DFT results

When NiCoO3 (P-1) is calculated with r2SCAN+U, the mean electron mass is 4.80 m_e.
When Ho2Rh3Sn5 (Cmc21) is calculated with r²SCAN, the states at the Fermi level per eV per atom of its element (Ho 5d) is 0.46, the states at the Fermi level per eV per atom of its element (Rh 4d) is 0.36, the states at the Fermi level per eV per atom of its element (Sn 5s) is 0.040 and the states at the Fermi level per eV per atom of its element (Sn 5p) is 0.29.